Simulation summary

Task: estimate the r2SCAN+rVV10 result for the etch step (*O)3SiF + HF(g) + MeOH(g) → (*O)2SiF2 + *OH + CH3OH(g) (HF breaking the Si-O back bond, with MeOH as the proton's relay) on amorphous SiO2 surface with a coverage of 4.1 OH/nm² (reacting Si: initial d(Si-F) = 1.58 Å, d(Si-O) = 1.60, 1.61, 1.63 Å, 1.63 Å bond broken, 1.45 nm² supercell) (remark: not checked against measurements; one patch of a glass that a learned potential made; one site of one small amorphous model; the reference surface relaxed to a lower form; the surface is metastable, as it has a lower form).
Answer: co-adsorption energy of both molecules before reaction (negative if bound) -1.40 eV, reaction energy (from the separated reactants to the separated products) -1.38 eV, reaction energy (from the separated reactants to the adsorbed products, before desorption) -2.11 eV and desorption energy of the gaseous product 0.72 eV